First-principles data

Task: estimate the DD-RSH-CAM result for interstitial O in BaTi4O9 (Pmmn) (remark: further charges may be stable).
Answer: charge-state transition level (2-/0) referenced to the VBM 3.22 eV and charge-state transition level (2-/0) under the CBM 2.46 eV

Task: estimate the DFT (r2SCAN) result for the (1 0 1) surface plane of LuZn2 (Imma, no. 74) (terminated by 2 Zn over Lu).
Answer: γ_surf 1.62 J/m²

Q: What does r2SCAN+rVV10 give for the (101) surface of Cu2HgSnTe4 (I-42m) (ending in half a plane of Hg over Te)?
A: The γ_surf is 0.48 J/m².

Task: estimate the DFT (r2SCAN) result for the (21-34) surface plane of Gd6MoO12 (R-3, no. 148) (terminated by GdO2 over Gd4MoO8).
Answer: ESS − EV (filled surface states) 0.83 eV and direction-averaged surface stress (tensile positive) 0.2 N/m

Q: What does hybrid DFT (HSE06) give for a silicon-on-carbon antisite defect complexed with nitrogen in an interstitial position in 4H-SiC (remark: Si_C–N_i can rearrange into a lower defect; shallow levels aren't counted)?
A: The minimum stable charge is -1 e.

Q: What does r2SCAN+rVV10 give for the (1 0 0) surface plane of K2MoOCl5 (Pnma, no. 62) (terminated by a half-occupied layer of O2Cl2 over Mo, 2 Cl, 2 K, Cl, 2 Cl, Cl, 2 K, 2 Cl, Mo and O2Cl2)?
A: The γ_surf is 0.19 J/m².

Q: What does hybrid DFT (HSE06) give for fluorine incorporated on the oxygen sublattice complexed with hafnium incorporated on the zirconium sublattice in baddeleyite (ZrO2)?
A: The pair binding energy for F_{O}^{1+} + Hf_{Zr}^{0} → (F_{O}-Hf_{Zr})^{1+} (positive = bound) is 0.00 eV and the pair binding energy for F_{O}^{0} + Hf_{Zr}^{0} → (F_{O}-Hf_{Zr})^{0} (positive = bound) is -0.02 eV.

Task: estimate the hybrid DFT (HSE06) result for the (0 1 0) surface plane of Re3S4Br (P21/c, no. 14) (terminated by S over S and ReBr, from the bulk band edges).
Answer: CBM depth below vacuum 4.07 eV

Task: estimate the r2SCAN with HSE06 band edges result for an oxygen-site vacancy in scheelite-type CaWO4 (remark: further charges may be stable).
Answer: charge-state transition level (1+/2+) referenced to the VBM 2.44 eV, charge-state transition level (1+/2+) under the CBM 3.25 eV, charge-state transition level (0/1+) referenced to the VBM 3.63 eV and charge-state transition level (0/1+) under the CBM 2.06 eV

Q: What does r2SCAN+rVV10 with HSE06 band edges give for lithium incorporated on the calcium sublattice in Ca3AsCl3 (Pm-3m, no. 221) (remark: further charges may be stable)?
A: The emission bandwidth at 300 K for electron capture by a center of charge 0 is 0.44 eV.

Task: estimate the DFT (r2SCAN) result for the (1 0 -2) surface plane of delta′-SrSiO3 (terminated by O (out of SrO) over Sr (out of SrO) and Si, from the bulk band edges).
Answer: CBM depth below vacuum 0.15 eV

Q: What does DFT (r2SCAN) give for the (0001) surface plane of Ca3Cu2Zn2As4 (P-3m1, no. 164) (terminated by Zn over As)?
A: The shift of the outer Zn atoms toward the vacuum, relative to the slab midplane is -0.26 Å.

Q: What does DFT (r2SCAN) give for C on As's site next to interstitial H in zinc-blende AlAs (F-43m)?
A: The charge-state transition level (2-/0) referenced to the VBM is 1.41 eV.

Task: estimate the r2SCAN with HSE06 band edges result for Al on Be's site in Be4Te3Se (P-4m2) (site 2g at 0 0.5 0.61, in the growth that favours it most) (remark: further charges may be stable).
Answer: formation energy at the VBM for charge state +1 -0.77 eV and formation energy at the VBM for charge state -1 4.12 eV

Task: estimate the DFT (r2SCAN) result for the (0 1 1) surface plane of Fe3B4 (Immm, no. 71) (terminated by a half-occupied layer of Fe over B).
Answer: shift of the outer Fe atoms toward the vacuum, relative to the slab midplane -0.26 Å

Q: What does DFT (r2SCAN) give for the (0001) surface plane of Cu3VSeS3 (R3m, no. 160) (terminated by V over SeS3, from the bulk band edges)?
A: The E_vac − E_VBM is 4.34 eV.